Simulation summary

| Crystal | Space group | Theory | Result |
|---|---|---|---|
| Cu15Mn2Y2 | R-3m | r2SCAN | net magnetic moment μ 0.00 μB/atom |
| CoMg14CuO16 | Pmmm | r2SCAN+U | theoretical band gap 0.53 eV |
| BaSrMgP2 | Cmc21 | r2SCAN+rVV10 | stiffness matrix element C44 23.6 GPa; stiffness matrix element C55 34.6 GPa; stiffness matrix element C66 27.8 GPa |
| Au4AgCu7 | C2/m | r2SCAN | interband contribution to ε_2 at 0.5 eV 114; interband contribution to ε_2 at 0.75 eV 56; interband contribution to ε_2 at 1 eV 30; interband contribution to ε_2 at 1.25 eV 20; interband contribution to ε_2 at 1.5 eV 11; interband contribution to ε_2 at 2 eV 9.8 |
| Se2Cl2 | P21/c | HSE06 | theoretical min. direct gap 3.10 eV; theoretical energy gap including spin-orbit interaction 3.04 eV |
| Zr3Gd4O12 | P-1 | r2SCAN shifted to the HSE06 gap | 589 nm refractive index along an indicatrix axis inclined at 51° to b 2.04; n(589 nm) at 40° from the a axis 2.07; 589 nm refractive index along an indicatrix axis inclined at 40° to b 2.08 |
| Ga2Ni9Cr | P4/mmm | r2SCAN | absolute value of eQV_zz/h at the gallium nucleus 0.421 MHz; position of the highest-frequency peak in the gallium NQR spectrum 0.210 MHz |
| Ga6InMg | P4/mmm | r2SCAN | resistivity × MFP, worst axis 9.08 ×10⁻¹⁶ Ω m² |
| AuPt9V2 | P4/mmm | r2SCAN | main component V_zz of the EFG tensor at V -2.51 ×10²¹ V/m²; asymmetry parameter of the electric field gradient at V 0.00; absolute value of eQV_zz/h at the vanadium nucleus 3.16 MHz; position of the highest-frequency peak in the vanadium NQR spectrum 0.677 MHz |
| Cd3CuBr8 | C2/m | r2SCAN+rVV10 | ΔE_f -0.87 eV/atom |
| NaRuO4 | I41/a | HSE06 | theoretical band gap 1.42 eV |
| Fe2CuLi3O6 | C2/m | r2SCAN+U | theoretical min. direct gap 1.11 eV |